| Compound | Case | Functional | Remark | Total energy difference with respect to the wurtzite-phase film [meV per formula unit] |
|---|---|---|---|---|
| layered hexagonal Al₀.₇₅Sc₀.₂₅N held planar, containing substitutional oxygen on 6.25% of anion sites compensated by vacancies on 2.08% of cation sites | in-plane lattice fixed to that of wurtzite (0001) at 0% biaxial strain, one Al₃₅Sc₁₂N₄₅O₃ special quasirandom structure | HSE06 on r²SCAN+rVV10 geometries | not checked against measurements | 283.8 |